DFT results

According to hybrid DFT (HSE06), NbV₃O₁₀ (P1) has a mean electron effective mass of 0.97 m_e.

According to DFT (r2SCAN), AgZnInSeS₂ (P1) has a mean electron effective mass of 0.13 m_e.

According to DFT (PBEsol), Cd4BeSe2Te3 (Imm2) has a mean electron effective mass of 0.08 m_e.

According to DFT (PBEsol), RaAuSeF (P4/nmm) (remark: doubtful: the gap is so narrow that the bands may be inverted) has a mean electron effective mass of 0.11 m_e.

According to HSEsol, Sr2CuAgF8 (Fmmm) has a mean electron effective mass of 1.92 m_e.

According to HSE12s, K₂LiIrCl₆ (I4/m) (remark: doubtful) has a mean electron effective mass of 1.07 m_e.

At the HSE12+SOC level, Ba₂Sr₂Bi₂O (I4/mmm) shows a mean electron effective mass of 0.22 m_e.

According to MS1, RbNaZn₂P₂ (P4mm) has a mean electron effective mass of 0.19 m_e.

According to DFT (PBEsol), InGa₄P₅ (Imm2) (remark: doubtful) has a mean electron effective mass of 0.10 m_e.

According to DFT (LDA), Na4AuCl3 (Pm-3m) has a mean electron effective mass of 0.46 m_e.

At the N12 level, Sr3AsCl3 (Pm-3m) shows a mean electron effective mass of 0.44 m_e.

According to DFT (PBEsol), Sr₂Ca₂Mg₂P₂BiSb (Cm) has a mean electron effective mass of 0.29 m_e.

At the r2SCAN+SOC level, InGa₅P₃As₃ (P3m1) shows a mean electron effective mass of 0.09 m_e.

According to DFT (r2SCAN), Pb2Sn3HgSe6 (Cm) has a mean electron effective mass of 0.19 m_e.

At the hybrid DFT (HSE06) level, SrCu₂SiS₃Se (P1) shows a mean electron effective mass of 0.44 m_e.

At the DFT (r2SCAN) level, NaLiCdSiS2Se2 (P1) shows a mean electron effective mass of 0.25 m_e.